When α-cristobalite silicon dioxide is calculated with WC (remark: doubtful: it includes the strain energy of another functional's geometry), the relative energy E_rel (reference: C2221 structure) is -1.44 meV per atom.